Compound & Symmetry & System & Theory & Remark & Result \\
\hline
ScNi2Sn & Fm-3m & keeping the ScNi2Ga lattice & DFT (LDA) & - & net magnetization 0.00 Bohr magnetons per atom \\
ZrTaC2 & P4/mmm & - & DFT-PBEsol & without LO-TO splitting & highest Γ-point phonon frequency 640 1/cm \\